r2SCAN meta-GGA gives TaAgNiCu (space group I-4m2) a mass density of 12.07 g/cm³, a mean nearest-neighbour distance of 2.695 Å, a lattice parameter a of 3.898 Å, a unit-cell parameter c of 7.444 Å and an average distance from the Ag site to its 12 nearest neighbors of 2.715 Å.